[r2SCAN meta-GGA] Nb6Tc7Al (10-11) (R-3, No. 148): work function = 4.09 eV